{"compound": "CsBeVS3", "space_group": "Pnma", "method": "DFT-r2SCAN", "ΔEf [eV atom⁻¹]": -1.31}
{"compound": "orthorhombic Sr5GeP2", "space_group": "Pnma, #62", "method": "DFT-r2SCAN", "volume per atom [Å3/atom]": 31.7}
{"compound": "orthorhombic YTaN", "space_group": "Pmmn, #59", "system": "nonmagnetic calculation", "method": "DFT-r2SCAN", "ΔEf [eV atom⁻¹]": -1.21}
{"compound": "triclinic GeV3OS4", "space_group": "P-1, #2", "method": "r²SCAN+rVV10", "maximum atomic magnetic moment μ_max [μ_B]": 1.81, "magnetisation μ0M [T]": 0.00, "absolute spin polarisation at the Fermi level [%]": 0.00, "lowest energy among non-FM spin configurations, referenced to FM [meV per magnetic atom]": -67}
{"compound": "orthorhombic CaCo2AlSi2", "space_group": "Cmcm, #63", "method": "DFT-r2SCAN", "K0 [GPa]": 121}
{"compound": "rhombohedral BaCaZr2O6", "space_group": "R3, #146", "method": "DFT-r2SCAN", "G [GPa]": 81, "elastic modulus (E) [GPa]": 205}
{"compound": "hexagonal Ti4SiAs3", "space_group": "P-6m2, #187", "method": "DFT-r2SCAN", "volume per atom [Å3/atom]": 17.2}
{"compound": "tetragonal Fe11CuAl22", "space_group": "P4/mmm, #123", "system": "double counting: fixed, bands: r2scan, kelvin: 600", "method": "r²SCAN+DMFT at 600 K with a fixed double counting", "proportion of states on the magnetic ions at the poorer edge of the DMFT band gap, defined as 0 if the gap is absent or set by a broad band [%]": 0.00}